trigonal ordered ZnSe0.125Te0.875 (space group P3m1), Li at the Zn position (site 5 of 8), 1 of 24 replaced; r2SCAN; a-axis lattice constant: 4.266 angstrom; c-axis lattice parameter: 28.27 angstrom; ⟨d⟩ from the doped site to its 4 NNs: 2.672 angstrom; volume change per atom: 0.008 %